First-principles data

Calculations on a C atom (bonded to 3 H and C; one of 2 alike) of intact adsorbed Mg(EtCp)2 on α-cristobalite SiO2(101) with 4.9 single silanols per nm² (coverage 0.61 per nm²) with r2SCAN+rVV10 yield a bond length C-H of 1.09 Å, a bond length C-C of 1.53 Å and a height above the adsorbate-free surface's top heavy atom of 2.7 Å.